Ca2MgAg3 [P-3m1], Na substituting for Ca (site 2 of 3), 1 in 12 by r2SCAN => electronic density of states near the Fermi level (within about 0.4 eV) 0.478 states/eV per atom
Al2Ti6N [Fm-3m], neutral Ti vacancy (V_Ti), cell size N_atoms = 36 by HSE06 => electronic density of states near the Fermi level (within about 0.4 eV) 0.664 states/eV per atom
PdTa3 [Pm-3n], neutral Ta vacancy (V_Ta), cell size N_atoms = 32 by PBEsol => electronic density of states near the Fermi level (within about 0.4 eV) 0.861 states/eV per atom
AlPtSc [Pnma], neutral Al self-interstitial (Al_i), cell size N_atoms = 24 by MS-B86bl => electronic density of states near the Fermi level (within about 0.4 eV) 0.503 states/eV per atom
Ge7C [R3m], ε_biaxial = -1.6%, strain plane (111) by GFN1-xTB (tight binding) (remark: doubtful: it relaxed to a cell whose proportions differ from the given one's by over 8%) => electronic density of states near the Fermi level (within about 0.4 eV) 0.383 states/eV per atom
Mo3WTa [I4mm], Zr substituting for W (Zr_W), on 1 of 5 sublattice sites by r2SCAN => electronic density of states near the Fermi level (within about 0.4 eV) 0.436 states/eV per atom
Hf3NbS8 [P-3m1] by LDA => electronic density of states near the Fermi level (within about 0.4 eV) 0.244 states/eV per atom
ZrCu7Al5 [Cm] by r2SCAN+rVV10 => electronic density of states near the Fermi level (within about 0.4 eV) 0.274 states/eV per atom